With r2SCAN meta-GGA, we obtain for NaLiThS3 in P21/m an electron mass (along b) of 0.78 m_e, an electron mass (along [10−1]) of 0.81 m_e and an electron mass (at 19° from [101]) of 3.7 m_e.

Calculations on CaLaGa3OS6 in P21 with r2SCAN meta-GGA yield an electron mass (at 23° from a) of 0.76 m_e, an electron mass (along b) of 0.90 m_e and an electron mass (at 10° from [101]) of 1.2 m_e.

With r2SCAN meta-GGA, we obtain for TlPO4·H2O in P-1 an electron mass (at 19° from [01−1]) of 0.45 m_e, an electron mass (at 5° from [1−1−1]) of 0.60 m_e and an electron mass (at 23° from [111]) of 0.64 m_e.

With r²SCAN+rVV10, we obtain for K2Li3I5 in C2/m an electron mass (at 14° from a) of 0.32 m_e, an electron mass (along b) of 0.33 m_e and an electron mass (at 14° from the normal to the ab plane) of 0.34 m_e.

With r²SCAN+U, we obtain for KIn2WF8 in C2/m an electron mass (at 6° from c) of 0.35 m_e, an electron mass (at 6° from the normal to the bc plane) of 6.9 m_e and an electron mass (along b) of 17 m_e.

With r²SCAN+rVV10, we obtain for C13H7CdNO5 in P-1 an electron mass (at 5° from the normal to the ac plane) of 2.7 m_e, an electron mass (at 17° from [10−1]) of 9.5 m_e and an electron mass (at 7° from [101]) of 12 m_e.

With r²SCAN+rVV10, we obtain for BaCaHgSb2 in Cmc21 an electron mass (along a) of 0.15 m_e, an electron mass (along c) of 0.44 m_e and an electron mass (along b) of 0.85 m_e.

Calculations on Tl2AuInBr6 in P1 with r²SCAN+rVV10 yield an electron mass (at 21° from [10−1]) of 0.47 m_e, an electron mass (at 4° from [111]) of 0.50 m_e and an electron mass (at 17° from [01−1]) of 0.70 m_e.

With r²SCAN+rVV10, we obtain for C16H11Cl3O5 in P-1 an electron mass (at 7° from a) of 1.4 m_e and an electron mass (at 8° from b) of 3.0 m_e.

Calculations on PuVCl5 in P21/m with r²SCAN+U+rVV10 yield an electron mass (along b) of 10 m_e.

Calculations on ZnNiP2O7 in P-1 with r²SCAN+U yield an electron mass (at 3° from [1−11]) of 38 m_e.

With r²SCAN+U, we obtain for TlFeCr2O8 in C2/m an electron mass (along b) of 1.2 m_e, an electron mass (at 4° from a) of 11 m_e and an electron mass (at 4° from the normal to the ab plane) of 34 m_e.

Calculations on Tl2FePuO8 in P-1 with r2SCAN meta-GGA yield an electron mass (at 18° from [1−1−1]) of 0.33 m_e, an electron mass (at 9° from [01−1]) of 0.48 m_e and an electron mass (at 20° from [110]) of 1.8 m_e.

With r2SCAN meta-GGA, we obtain for RbTaMoO6 in Imma an electron mass (along a) of 1.2 m_e, an electron mass (along c) of 3.9 m_e and an electron mass (along b) of 7.5 m_e.

Calculations on Li2Y2USe6 in C2/m with r²SCAN+rVV10 yield an electron mass (at 4° from a) of 2.6 m_e, an electron mass (along b) of 4.4 m_e and an electron mass (at 4° from the normal to the ab plane) of 18 m_e.

With r2SCAN meta-GGA, we obtain for K2ZnSnO4 in I-4 an electron mass (in the ab plane) of 0.42 m_e and an electron mass (along c) of 0.38 m_e.

Calculations on AgPtAsS2 in Cmc21 with r2SCAN meta-GGA yield an electron mass (along c) of 0.27 m_e, an electron mass (along a) of 0.32 m_e and an electron mass (along b) of 0.47 m_e.

Calculations on FeCr(PO4)2 in R3 with r²SCAN+U yield an electron mass (in the ab plane) of 12 m_e and an electron mass (along c) of 4.7 m_e.

With r2SCAN meta-GGA, we obtain for Sr2MgWO6 (strontium magnesium tungstate) in C2/m an electron mass (along b) of 1.1 m_e, an electron mass (along c) of 1.1 m_e and an electron mass (normal to the bc plane) of 2.5 m_e.

With r²SCAN+rVV10, we obtain for Ca2TeI2 in R-3m an electron mass (in the ab plane) of 0.48 m_e.

Calculations on Na4CaCl6 in Cmcm with r2SCAN meta-GGA yield an electron mass (along a) of 0.61 m_e, an electron mass (along b) of 1.7 m_e and an electron mass (along c) of 40 m_e.

Calculations on Sr2Sb2S5 in Ima2 with r²SCAN+rVV10 yield an electron mass (along b) of 0.15 m_e, an electron mass (along c) of 0.19 m_e and an electron mass (along a) of 2.8 m_e.

Calculations on ZnMn2GaO6 in P1 with r²SCAN+U yield an electron mass (at 13° from [10−1]) of 0.75 m_e, an electron mass (at 11° from [1−11]) of 0.98 m_e and an electron mass (at 13° from the normal to the ac plane) of 6.8 m_e.

Calculations on InNbCl6 in C2/m with r²SCAN+rVV10 yield an electron mass (at 6° from a) of 2.5 m_e, an electron mass (at 6° from the normal to the ab plane) of 2.6 m_e and an electron mass (along b) of 2.9 m_e.

With r²SCAN+rVV10, we obtain for C6H12ClCuNO5 in Cc an electron mass (at 5° from c) of 35 m_e.

Calculations on RbNaSO4 in P21/m with r2SCAN meta-GGA yield an electron mass (at 7° from [101]) of 0.50 m_e and an electron mass (across that direction) of 0.51 m_e.

With r²SCAN+rVV10, we obtain for RbCaBrCl2 in P4/mmm an electron mass (in the ab plane) of 0.41 m_e and an electron mass (along c) of 0.42 m_e.

Calculations on RbIrF6 (rubidium hexafluoroiridate(V)) in P-1 with r2SCAN meta-GGA yield an electron mass (along a) of 27 m_e.

With r²SCAN+U, we obtain for Zn2V3O8 in R-3m an electron mass (in the ab plane) of 5.7 m_e.

With r2SCAN meta-GGA, we obtain for KLi2BN2 in I4/mmm an electron mass (in the ab plane) of 0.41 m_e and an electron mass (along c) of 1.0 m_e.

With r²SCAN+rVV10, we obtain for C13H12N2O in P-1 an electron mass (at 16° from [111]) of 3.1 m_e, an electron mass (at 24° from the normal to the bc plane) of 5.0 m_e and an electron mass (at 16° from [1−11]) of 8.2 m_e.

With r2SCAN meta-GGA, we obtain for ilmenite-type LiNbO3 in R-3 an electron mass (in the ab plane) of 2.5 m_e and an electron mass (along c) of 19 m_e.